Compound	System	Functional	Remark	Alloy formation energy referenced to the corresponding SnS2 and SnSe2 sheets [meV/atom]
SnSeS	nanosheet	DFT-PBEsol	doubtful: the cell and its end members may not have kept one structure	5.736